Compound; Case; Method; Remark; ΔETS relative to the clean surface (gas-phase reference for both) [eV]
reaction Rh(MeCp)(chd)* → Rh(MeCp)* + chd* on Rh(211) precovered with 1.7 (MeCp) per nm²; 1.78 nm² cell, chd: 1,3-cyclohexadiene; rev-vdW-DF2; "this method missed its lab check on clean surfaces' barriers; the layer has a lower arrangement that the search missed; DFT didn't follow the whole path; the clean surface's value is doubtful; it binds differently on the clean surface"; 2.00
reaction Mo(CH3C(O)CC(CH3)O)(acac)* → Mo(acac)* + CH3C(O)CC(CH3)O* on Mo(110) precovered with 11.4 O per nm²; 1.75 nm² cell, acac: acetylacetonate; rev-vdW-DF2; "this method missed its lab check on clean surfaces' barriers; the layer has a lower arrangement that the search missed; the layer rearranges into a higher form than its reference, and a lower one may exist; the barrier may be too low, as DFT didn't follow the whole path; the clean surface was searched harder than the layer; the clean surface's cell may differ in width"; 3.71
the reaction (CH3)2NNH2* → N(CH3)2* + NH2* on Ru(0001) precovered with 1.3 PhEt per nm²; 1.59 nm² cell, PhEt: ethylbenzene; rev-vdW-DF2; "this method missed its lab check on clean surfaces' barriers; the clean surface's cell may differ in width"; 0.40